When gamma-Si3N4 (space group Fd-3m) (at 20 GPa) is calculated with DFT (PBE), the enthalpy relative to the I-43d phase is -112.9 meV atom⁻¹.